Simulation summary

When AlSnS₂ (space group I4/mcm) is calculated with TM, the density of states within about 0.4 eV of the Fermi level is 0.309 states/eV per atom.
When ZrSe₂ (zirconium diselenide) (space group R3̄m) (+1.5% (0001) biaxial strain) is calculated with BEEF-vdW, the volume is 29.1 Å³/atom.
We ran TPSS on Ca3BeN2O (space group P4/mmm) and found that its hole mass (harmonic mean over directions) is 0.726 m_e.
We ran WC on MnCoNiMg (space group F4̄3m) and found that its energy of formation is 0.03 eV/atom.
When Na₂Li₂SnO₄ (space group C2/m) (uniaxial strain ε = -1.5% along [100]) is calculated with r²SCAN, the lattice constant a is 10.77 Å, the lattice constant b is 3.192 Å, the lattice constant c is 7.736 Å, the density is 3.843 g/cm³, the mean distance to the nearest neighbour is 2.035 Å and the shortest distance from Sn to its first shell of neighbours is 2.047 Å.
We ran HISS on Cu2InGaSe3S (space group P1) and found that its theoretical band gap is 1.84 eV.
When Ir₂CuNiAl₄ (space group C222) is calculated with r²SCAN, the energy of formation is -0.75 eV/atom.
We ran r²SCAN on BiSbO3 (space group Pna21) (+1.5% uniaxial strain along [100]) and found that its longest distance from Sb to its first shell of neighbours is 2.019 Å and its mean transverse strain is -0.406 %.
We ran MS1 on wurtzite SiGe (space group P63mc) (-1.2% biaxial strain in the (0001) plane) and found that its volume is 20.8 Å³/atom.
When KAlSeS (space group C2) is calculated with r²SCAN, the density is 2.294 g/cm³, the mean distance to the nearest neighbour is 2.541 Å, the lattice constant a is 12.40 Å, the lattice constant b is 7.049 Å, the lattice constant c is 5.928 Å and the β of the conventional cell is 98.43 °.
When Tl₂ICl (space group Amm2) (-1% (001) biaxial strain) is calculated with rVV10, the lowest optical phonon at the zone centre (negative if imaginary) is 17.31 cm⁻¹.
When Sc₃N₂ (space group P3̄m1) is calculated with r²SCAN, the resistivity times mean free path, ρλ (along c) is 88.54 10⁻¹⁶ Ω m².